First-principles data

r²SCAN run on Ca3Rh4Ge4 [I-43m] finished: V/N = 19.6 Å^3/atom
r²SCAN run on CdSc2S4 [Fd-3m] finished: maximum directional lattice thermal conductivity at 300 K from the Boltzmann transport equation with r2SCAN = 6.74 W/m-K, increase in κ_L from natural abundance to isotopically pure at 300 K in r2SCAN = 0.77 %
r²SCAN+rVV10 run on Cu2HgGeTe2Se2 [C2] finished: calculated bandgap energy = 0.00 eV
anisotropic Eliashberg theory in r²SCAN run on ZrTi2N [Cmmm] finished: anisotropic Eliashberg T_c (r2SCAN, with any spin-orbit correction) = 0.0 K
r²SCAN+rVV10 run on Sc2RhIn [P4/mmm] finished: ρ = 6.60 g/cm³, energy relative to competing phases = 31 meV per atom, cohesive energy per atom = 5.01 eV atom⁻¹, density of states at the Fermi level = 0.62 per eV per atom
r²SCAN run on strontium subnitride [R-3m] finished: net magnetic moment μ = 0.00 μB/atom
r²SCAN run on dysprosium bismuthide [Fm-3m] finished: bandwidth of hyperbolic dispersion = 0.00 eV, chroma C* = 0.0, CIELAB L* = 70, color coordinate a* = 0.00, CIELAB b* = 0.0, smallest principal plasma frequency ħω_p = 2.29 eV
r²SCAN, Reuss's bound at 300 K run on La2Ni4AlSi3 [P-4m2] finished: r2SCAN Reuss-averaged bulk modulus at 300 K = 119.2 GPa